Compound; Space group; Functional; Result
Ga4CoTh; Cmcm; DFT (r2SCAN); "unscreened plasma energy of the conduction electrons 4.01 eV; unscreened plasma energy (minimum over polarisation directions) 2.93 eV; lowest bulk plasmon energy 14.80 eV; quasi-static Q_LSPR (−ε1/ε2) at 633 nm 0.01; percentage of solar radiation absorbed by an opaque slab 38 %; luminous transmittance of a 10 nm thick film 17 %"
Ni2Th2Te; C2/m; DFT (r2SCAN); "real permittivity ε′ at 633 nm 8.9; optical dielectric constant (imaginary part, 633 nm) 13"
V4MnCoO12; P1; r²SCAN+U; electron effective mass 5.60 m_0
MnGdKSe3; Cmcm; r²SCAN+rVV10; "m*_DOS (electrons) 4.6 m_0; effective density of states for electrons at room temperature 2.4e+20 cm^-3; energy difference from the first conduction band to the next with the same spin 0.01 eV; hole eff. mass 2.4 m_0; effective hole mass for density of states calculations 4.4 m_0; effective density of states for holes at room temperature 2.3e+20 cm^-3"
AmFrS2; R-3m; r²SCAN+rVV10; "ε2^inter(0.5 eV) 1.7; ε2^inter(0.75 eV) 3.7; ε2^inter(1 eV) 0.67; ε2^inter(1.25 eV) 0.49; ε2^inter(1.5 eV) 0.20; ε2^inter(2 eV) 1.8"
Fe5Ge2; C2/m; DFT (r2SCAN); "per-atom electron population of the occupied Fe(3d) states 6.8; EF-referenced center of mass of the occupied Fe 3d partial DOS -2.94 eV; per-atom electron population of the occupied Ge(4s) states 1.5; EF-referenced center of mass of the occupied Ge 4s partial DOS -9.83 eV; per-atom electron population of the occupied Ge(4p) states 3.2; EF-referenced center of mass of the occupied Ge 4p partial DOS -4.62 eV"
PtKO3; R-3; DFT (r2SCAN); cohesive energy per atom with spin-orbit coupling (SOC) 3.87 eV/atom
Ba6SbS4; Cmcm; r²SCAN+rVV10; K0 36 GPa